Simulation summary

With r2SCAN+rVV10, we obtain for a bilayer of GaSe-type Ga2SSe (Se-Ga-Ga-S from the bottom) on GaS midway between AbbA BaaB and AbbA CbbC stacking (anion positions in capital letters, lowest plane first, strained to remove the lattice mismatch) (remark: not checked against measurements) an energy referenced to the AbbA BaaB stacking configuration of 13.99 meV per unit cell, an interlayer distance between facing atomic planes of 3.390 Å and an electrostatic potential difference (vacuum above minus vacuum below) of -213.8 mV.